Simulation summary

## SnGeO2, 2D sheet
DFT-PBEsol results
remark: doubtful
ionization energy: 5.25 eV

## tetragonal PdMnSb (I-4m2)
DFT-PBE results
remark: not the ground state
density of states within about 0.4 eV of the Fermi level: 0.462 states/eV per atom
largest spin moment on one atom: 4.000 μB
lab value: PdMnSb (half-Heusler, F-43m): ordered moment 3.95 μB (for Mn, spin moment only, XMCD sum rules)

## wurtzite aluminum antimonide, +1% isotropic strain within the (11-20) plane
DFT-PBEsol results
remark: doubtful
mean electronic relative permittivity: 11.84
long-wavelength refractive index (mean over directions): 3.441
lab value: unstrained AlSb (cubic, F-43m): electronic permittivity 10.2; unstrained AlSb (zincblende, F-43m): refractive index 3.4 (at 785 nm)

## trigonal Sn4S4Se3Te (P3m1), +1% uniaxial deformation along [11-20]
PBE+D3(BJ) results
lattice constant a: 3.772 Å
lattice constant c: 23.89 Å
density: 5.422 g/cm³
mean distance to the nearest neighbour: 2.668 Å
shortest distance from Se to its first shell of neighbours: 2.700 Å
longest distance from Se to its first shell of neighbours: 2.729 Å

## monoclinic Si5GeN8 (Pm), -2.4% isotropic strain within the (100) plane
AM05 results
electron effective mass: 0.82 electron masses

## WMo2N3 (P-6m2)
DFT-r2SCAN results
density of states within about 0.4 eV of the Fermi level: 0.448 states/eV per atom

## monoclinic Ge3Si3N8 (Cc), +1.2% isotropic strain within the (001) plane
PET-OMAD-S (machine-learned potential) results
volume: 11.6 Å³ per atom

## orthorhombic In2AlGaP3As (Pmm2)
DFT-r2SCAN results
static dielectric constant: 12.0

## KS2VO7 (P1)
DFT-r2SCAN results
largest spin moment on one atom: 1.870 μB

## rhombohedral ZnBi2SnO6 (R3)
DFT-PBEsol results
static dielectric constant: 33.5

## hexagonal Ga3NO3 (P63/m), under biaxial strain of +2.4% in the (10-10) plane, other dimensions fixed
DFT-PBEsol results
mean distance to the nearest neighbour: 1.877 Å
shortest distance from Ga to its first shell of neighbours: 1.848 Å
longest distance from Ga to its first shell of neighbours: 1.925 Å

## Ni6SnGeSi (P-6)
MACE-MPA-0 (machine-learned potential) results
formation energy: -0.31 eV per atom

## tetragonal Ti2Nb2VN5 (I4mm)
DFT-PBEsol results
volume: 9.7 Å³ per atom

## monoclinic SnGeSiN4 (Pm)
DFT-r2SCAN results
calculated band gap: 1.98 eV

## monoclinic InBNSb (Cm)
PBE+D3(BJ) results
volume: 18.2 Å³ per atom

## hexagonal Ta5N6 (P63/mcm), +2% isotropic strain within the (0001) plane
DFT-PBE results
remark: doubtful
density of states within about 0.4 eV of the Fermi level: 0.287 states/eV per atom